Computed values

formula & symmetry & method & result & measured \\
\hline
L21 CrGeRu$_{2}$ & - & r²SCAN + spin-orbit coupling & magneto-crystalline anisotropy energy density K$_{MCA}$ 0.011 MJ/m³; magneto-crystalline anisotropy energy E$_{MCA}$ 0.0036 meV per magnetic atom & - \\
GaMn$_{3}$Ti$_{4}$ & Pmmm, orthorhombic & r²SCAN + spin-orbit coupling & magneto-crystalline anisotropy energy density K$_{MCA}$ 0.062 MJ/m³; magneto-crystalline anisotropy energy E$_{MCA}$ 0.015 meV per magnetic atom; μ₀H_a 0.67 T; dimensionless magnetic hardness (κ) 1.19; theoretical maximum energy product 11 kJ/m³ & - \\
Fe3Pd4Cu & P4/mmm & r²SCAN + spin-orbit coupling & magneto-crystalline anisotropy energy density K$_{MCA}$ 0.067 MJ/m³; magneto-crystalline anisotropy energy E$_{MCA}$ 0.015 meV per magnetic atom & - \\
MnO$_{4}$Se & Cmcm, orthorhombic & r²SCAN + spin-orbit coupling & magneto-crystalline anisotropy energy density K$_{MCA}$ 0.076 MJ/m³; magneto-crystalline anisotropy energy E$_{MCA}$ 0.037 meV per magnetic atom & - \\
C$_{4}$MnSc$_{3}$ & Immm, orthorhombic & r²SCAN + spin-orbit coupling & magneto-crystalline anisotropy energy density K$_{MCA}$ 0.062 MJ/m³; magneto-crystalline anisotropy energy E$_{MCA}$ 0.035 meV per magnetic atom & - \\
Mn3CoRh2As3 & Amm2 & r²SCAN + spin-orbit coupling & magneto-crystalline anisotropy energy density K$_{MCA}$ 1.04 MJ/m³; magneto-crystalline anisotropy energy E$_{MCA}$ 0.21 meV per magnetic atom; μ₀H_a 2.8 T; dimensionless magnetic hardness (κ) 1.23; theoretical maximum energy product 172 kJ/m³ & - \\
AgNiSnS4 & Imma & r²SCAN + spin-orbit coupling & magneto-crystalline anisotropy energy density K$_{MCA}$ 0.043 MJ/m³; magneto-crystalline anisotropy energy E$_{MCA}$ 0.037 meV per magnetic atom & - \\
C$_{2}$Ga$_{2}$MnTa$_{3}$ & P3m1, trigonal & r²SCAN + spin-orbit coupling & magneto-crystalline anisotropy energy density K$_{MCA}$ 0.40 MJ/m³; magneto-crystalline anisotropy energy E$_{MCA}$ 0.27 meV per magnetic atom; μ₀H_a 3.2 T; dimensionless magnetic hardness (κ) 2.24; theoretical maximum energy product 20 kJ/m³ & - \\
Fe$_{5}$Pd$_{4}$Rh & P4/mmm, tetragonal & r²SCAN + spin-orbit coupling & magneto-crystalline anisotropy energy density K$_{MCA}$ 0.79 MJ/m³; magneto-crystalline anisotropy energy E$_{MCA}$ 0.13 meV per magnetic atom; μ₀H_a 1.3 T; dimensionless magnetic hardness (κ) 0.64; theoretical maximum energy product 483 kJ/m³ & - \\
Fe3Co2 & P4/mmm & r²SCAN + spin-orbit coupling & magneto-crystalline anisotropy energy density K$_{MCA}$ 0.14 MJ/m³; magneto-crystalline anisotropy energy E$_{MCA}$ 0.0097 meV per magnetic atom; μ₀H_a 0.14 T; dimensionless magnetic hardness (κ) 0.17; theoretical maximum energy product 255 kJ/m³ & Fe0.6Co0.4 (alloy): magnetic anisotropy constant = 0.0045 MJ/m³ (293 K, K1; composition in %) \\
Co$_{2}$LaZn$_{2}$ & C2/m, monoclinic & r²SCAN + spin-orbit coupling & magneto-crystalline anisotropy energy density K$_{MCA}$ 0.39 MJ/m³; magneto-crystalline anisotropy energy E$_{MCA}$ 0.11 meV per magnetic atom & - \\
CrSBr & Pmmn & r²SCAN + spin-orbit coupling & magneto-crystalline anisotropy energy density K$_{MCA}$ 0.020 MJ/m³; magneto-crystalline anisotropy energy E$_{MCA}$ 0.0084 meV per magnetic atom & - \\
Fe2Ni8Al & C2/m & r²SCAN + spin-orbit coupling & magneto-crystalline anisotropy energy density K$_{MCA}$ 0.17 MJ/m³; magneto-crystalline anisotropy energy E$_{MCA}$ 0.013 meV per magnetic atom; μ₀H_a 0.43 T; dimensionless magnetic hardness (κ) 0.46; theoretical maximum energy product 195 kJ/m³ & - \\
Cr$_{3}$S$_{2}$Te$_{2}$ & C2/m, monoclinic & r²SCAN + spin-orbit coupling & magneto-crystalline anisotropy energy density K$_{MCA}$ 0.14 MJ/m³; magneto-crystalline anisotropy energy E$_{MCA}$ 0.044 meV per magnetic atom; μ₀H_a 0.45 T & - \\
Fe$_{3}$Mn$_{2}$ & P4/mmm, tetragonal & r²SCAN + spin-orbit coupling & magneto-crystalline anisotropy energy density K$_{MCA}$ -2.10 MJ/m³; magneto-crystalline anisotropy energy E$_{MCA}$ -0.17 meV per magnetic atom & - \\
Mn$_{4}$PtTi$_{5}$ & P4/mmm, tetragonal & r²SCAN + spin-orbit coupling & magneto-crystalline anisotropy energy density K$_{MCA}$ -0.17 MJ/m³; magneto-crystalline anisotropy energy E$_{MCA}$ -0.073 meV per magnetic atom & - \\
CoNi$_{2}$Se$_{2}$ & Ibam, orthorhombic & r²SCAN + spin-orbit coupling & magneto-crystalline anisotropy energy density K$_{MCA}$ 0.42 MJ/m³; magneto-crystalline anisotropy energy E$_{MCA}$ 0.060 meV per magnetic atom & - \\
Co$_{2}$Ga$_{2}$Ni & Cmcm, orthorhombic & r²SCAN + spin-orbit coupling & magneto-crystalline anisotropy energy density K$_{MCA}$ 0.079 MJ/m³; magneto-crystalline anisotropy energy E$_{MCA}$ 0.014 meV per magnetic atom; μ₀H_a 0.38 T; dimensionless magnetic hardness (κ) 0.60; theoretical maximum energy product 55 kJ/m³ & - \\
Ir$_{2}$Ru$_{3}$V$_{3}$ & Pmmm, orthorhombic & r²SCAN + spin-orbit coupling & magneto-crystalline anisotropy energy density K$_{MCA}$ 0.082 MJ/m³; magneto-crystalline anisotropy energy E$_{MCA}$ 0.055 meV per magnetic atom & - \\
Al$_{8}$FeSc$_{2}$ & P4/mmm, tetragonal & r²SCAN + spin-orbit coupling & magneto-crystalline anisotropy energy density K$_{MCA}$ -0.060 MJ/m³; magneto-crystalline anisotropy energy E$_{MCA}$ -0.068 meV per magnetic atom & - \\
Fe2HfSb & Fm-3m & r²SCAN + spin-orbit coupling & magneto-crystalline anisotropy energy density K$_{MCA}$ 0.70 MJ/m³; magneto-crystalline anisotropy energy E$_{MCA}$ 0.13 meV per magnetic atom & - \\
NiPd$_{6}$Sn & P4/mmm, tetragonal & r²SCAN + spin-orbit coupling & magneto-crystalline anisotropy energy density K$_{MCA}$ 0.098 MJ/m³; magneto-crystalline anisotropy energy E$_{MCA}$ 0.074 meV per magnetic atom & - \\
F$_{6}$FeRh & R$\bar{3}$, rhombohedral & r²SCAN + spin-orbit coupling & magneto-crystalline anisotropy energy density K$_{MCA}$ 0.11 MJ/m³; magneto-crystalline anisotropy energy E$_{MCA}$ 0.067 meV per magnetic atom; μ₀H_a 0.46 T; dimensionless magnetic hardness (κ) 0.62; theoretical maximum energy product 72 kJ/m³ & - \\
AlFe$_{6}$Zn$_{2}$ & C2/m, monoclinic & r²SCAN + spin-orbit coupling & magneto-crystalline anisotropy energy density K$_{MCA}$ 0.071 MJ/m³; magneto-crystalline anisotropy energy E$_{MCA}$ 0.0082 meV per magnetic atom; μ₀H_a 0.11 T; dimensionless magnetic hardness (κ) 0.19; theoretical maximum energy product 131 kJ/m³ & - \\
CdI2-type Cl$_{2}$Ti & - & r²SCAN + spin-orbit coupling & magneto-crystalline anisotropy energy density K$_{MCA}$ 0.046 MJ/m³; magneto-crystalline anisotropy energy E$_{MCA}$ 0.020 meV per magnetic atom & - \\
CaCoSi$_{2}$ & R$\bar{3}$m, rhombohedral & r²SCAN + spin-orbit coupling & magneto-crystalline anisotropy energy density K$_{MCA}$ -0.41 MJ/m³; magneto-crystalline anisotropy energy E$_{MCA}$ -0.18 meV per magnetic atom & - \\
Co$_{3}$YZr$_{2}$ & P4/mmm, tetragonal & r²SCAN + spin-orbit coupling & magneto-crystalline anisotropy energy density K$_{MCA}$ -0.083 MJ/m³; magneto-crystalline anisotropy energy E$_{MCA}$ -0.018 meV per magnetic atom & - \\
Pt$_{2}$V & Cmcm, orthorhombic & r²SCAN + spin-orbit coupling & magneto-crystalline anisotropy energy density K$_{MCA}$ 0.0023 MJ/m³; magneto-crystalline anisotropy energy E$_{MCA}$ 0.0006 meV per magnetic atom & - \\
Ni$_{9}$RhV$_{2}$ & P4/mmm, tetragonal & r²SCAN + spin-orbit coupling & magneto-crystalline anisotropy energy density K$_{MCA}$ 0.079 MJ/m³ & - \\
Mn2Rh3In & Cmmm & r²SCAN + spin-orbit coupling & magneto-crystalline anisotropy energy density K$_{MCA}$ 0.14 MJ/m³; magneto-crystalline anisotropy energy E$_{MCA}$ 0.039 meV per magnetic atom & - \\
CaMn2C2 & Fddd & r²SCAN + spin-orbit coupling & magneto-crystalline anisotropy energy density K$_{MCA}$ 0.28 MJ/m³; magneto-crystalline anisotropy energy E$_{MCA}$ 0.053 meV per magnetic atom & - \\
Zr2Co3Al & P63/mmc & r²SCAN + spin-orbit coupling & magneto-crystalline anisotropy energy density K$_{MCA}$ 0.19 MJ/m³; magneto-crystalline anisotropy energy E$_{MCA}$ 0.034 meV per magnetic atom & - \\